Computed values

Sr4Ta3NbO14 [Amm2]
functional: PBEsol
remark: doubtful: the cell and its end members may not have kept one structure
ΔH<sub>mix</sub> relative to Sr<sub>2</sub>Ta<sub>2</sub>O<sub>7</sub> (Cmcm) and Sr<sub>2</sub>Nb<sub>2</sub>O<sub>7</sub> (Cmcm): -0.776 meV atom⁻¹